Calculated properties

formula; space group; theory; average volume per atom [Å3/atom]
intermetallic Mo2CoNi; Pmmm; GGA-PBE; 13.1